Simulation summary

## intermetallic CaAuCd (space group Pnma, orthorhombic), geometry optimized at the r²SCAN level, axis convention b < a < c
r²SCAN results
ballistic-limit conductance per cross-sectional area, current crossing the (111) plane: 0.476 ×10¹⁵ S/m²

## dissociation of adsorbed CH3CCCCH3 into adsorbed CH3CCCCH2 and H on Mo(110)
rev-vdW-DF2 results
remark: this method missed its lab check
forward activation barrier from the adsorbed reactant: 0.60 eV

## titanium aluminum carbide Ti2AlC (space group P63/mmc, hexagonal), V_Al–O complex, O neighboring 3 Ti, incl. Al vacancy formation, μ_O from O2(g), μ_Al from pure Al
r2SCAN+rVV10 on rescaled r2SCAN geometries results
remark: not checked against measurements
energy of solution ΔE_sol (ZPE not included): -1.55 eV
E_sol incl. r2SCAN ZPE: -1.52 eV

## surface-hydroxylated m-HfO2(-111) (2.3 OH_t and 2.3 OH_br per nm²), O atom (in C3H9HfO3; bonded to C and Hf, and to Hf of the surface; one of 2 alike) of the adsorbed product of the step O-H* + Hf(OMe)4 → O-Hf(OMe)3* + MeOH, coverage = 0.76/nm2
PBEsol ΔSCF on r2SCAN+rVV10 geometries results
remark: its lab check passed, but had no case like this; the product may have lower forms
O 1s XPS binding energy referred to the vacuum level of the surface before adsorption and calibrated to a single measured peak: 537.01 eV
ΔBE(O 1s) vs. the substrate peak: 1.67 eV

## gas-phase reaction Cr(CO)4 → Cr(CO)3 + CO
a collision-limit estimate on ωB97M(2)//PBE0-D3(BJ) results
remark: not checked against measurements; far from the other functionals; a ground state's spin is unsure
upper limit of log10 k∞ (k∞ in s⁻¹) at 200 °C: -8.3
upper limit of log10 k∞ (k∞ in s⁻¹) at 300 °C: -3.4
upper limit of log10 k∞ (k∞ in s⁻¹) at 400 °C: 0.1

## polar orthorhombic ZrO2 (space group 29) with cation-site Mg at 3.12% and compensating O vacancies on 1.56% of the O sublattice, Zr31MgO63 SQS supercell, one configuration, matched to the polar phase's (001) plane at -1% biaxial strain, own lowest-energy orientation
HSE06 on r2SCAN+rVV10 geometries results
remark: not checked against measurements
HOMO energy relative to the polar Pca2_1 film, anion-aligned: 0.00 eV
anion-aligned conduction band edge, with the polar Pca21 film's conduction band edge as zero: 0.00 eV

## CCl2I + Br channel of gas-phase CCl2BrI dissociation
r2SCAN-D4//ωB97X-D3(BJ) results
remark: not checked against measurements
BDE(0 K): 2.05 eV

## YCuIn (space group P-62m), r2SCAN structure
r2SCAN + Boltzmann transport with a constant mean free path results
remark: not checked against measurements
relative resistivity change in a transverse magnetic field (orbital effect, averaged over three axes, B times mean free path of 100 T nm): 1.2 %
relative resistivity change in a transverse magnetic field (orbital effect, averaged over three axes, B times mean free path of 1000 T nm): 33 %
three-axis-averaged longitudinal orbital magnetoresistance at Bλ = 100 T·nm: 0.58 %
three-axis-averaged longitudinal orbital magnetoresistance at Bλ = 1000 T·nm: 14 %

## gas-phase reaction ZnH(SH) → Zn + H2S
ωB97M-V//PBE0-D3(BJ) in PySCF results
remark: not checked against measurements; spin-contaminated
ΔH^‡(298 K), single step: 282.8 kJ mol⁻¹

## polar orthorhombic (Pca21) Hf0.5Zr0.5O2 with Lu on 12.5% of the cation sites and compensating vacancies on 3.12% of the O sites, stress-free, one quasi-random Hf14Zr14Lu4O62 cell, single domain, axis 1 the long one and 3 along the polarization as counted from fluorite
r2SCAN+rVV10 results
remark: not checked against measurements
elastic stiffness constant C11: 346 GPa
elastic stiffness constant C22: 388 GPa
elastic stiffness constant C33: 393 GPa
elastic stiffness constant C23: 134 GPa
elastic stiffness constant C13: 118 GPa
elastic stiffness constant C12: 148 GPa

## an isolated pair of neutral Ca and Te atoms, lowest electronic state found, head-on collision, by centre-of-mass energy
scalar-relativistic CCSD(T) results
remark: not checked against measurements
minimum internuclear distance at a collision energy of 1 eV: 2.097 Å
minimum internuclear distance at a collision energy of 3 eV: 1.991 Å
minimum internuclear distance at a collision energy of 10 eV: 1.769 Å
minimum internuclear distance at a collision energy of 30 eV: 1.481 Å
minimum internuclear distance at a collision energy of 100 eV: 1.159 Å
minimum internuclear distance at a collision energy of 300 eV: 0.866 Å

## InGaZnO4 in the amorphous phase, Zn atom (bonded to 5 O; 3.72 Å from the defect) at an O vacancy holding one H (charge -1; as H on metal; the missing O was bonded to 3 In and 1 Ga; nearest metals Ga at 1.5 Å, Zn at 1.9 Å, Ga at 2.2 Å, Zn at 3.2 Å and Ga at 3.3 Å)
LAK on r2SCAN geometries results
remark: such values missed their lab check; a learned potential made the glass; metals trap two of the electrons, and in HSE06 such forms are almost never as stable as charge +1
⁶⁷Zn quadrupole coupling C_Q (eQV_zz/h): -4.3 MHz